Calculated properties

the gas-phase dissociative ionization e⁻ + SiMe3F → SiMe2F + CH3⁺ + 2 e⁻ was studied in r2SCAN-D4//ωB97X-D3(BJ) (remark: not checked against measurements), where its thermochemical threshold E$_{th}$(0 K) equals 13.89 eV.

Within r2SCAN+rVV10, a Rh monomer on Ta(110) (unreacted with the surface) (remark: this method missed its lab check) is found to have an energy released on adsorbing a free atom from vacuum (positive if exothermic) of 6.76 eV.

Within transition-state theory on optB88-vdW//r2SCAN+rVV10, the reaction MoCl5 → MoCl5* (between the inhibitors) at a full inhibitor layer of ethanol (bound by EtOH → C2H5O* + ½ H2; 6.7 per nm²), less one molecule per cell, on bare W(110) surface (1.48 nm² cell, gas at 10 Pa) (remark: not checked against measurements; each molecule is taken to wait as the bound ion; from a constrained structure, not a true saddle; the adsorbed precursor is ionized, so this holds only at about one per cell; the inhibitors move aside, over an unknown barrier; the reference layer relaxed to a lower form; the top may be a constrained point on the way into the layer; with estimated vibrations) is found to have an Arrhenius activation energy of the reaction from the adsorbed state at 400 °C of 0.87 eV and a log10 of the surface reaction rate constant relative to the adsorbed state, k in s⁻¹, T = 400 °C of 5.7.

The etch reaction CuCl2(s) + CH3CN(g) → CuCl2(CH3CN)(g) of bulk CuCl$_2$ crystal (C2/m) was studied in rev-vdW-DF2//r2SCAN+rVV10 (remark: only r2SCAN+rVV10 has a lab check's verdict), where its ΔE$_{overall}$ per atom removed equals 0.84 eV.